Bi2Te3 (bismuth telluride), ultrathin sheet / PBE+D3(BJ) / conduction band minimum below the vacuum level: 4.3 eV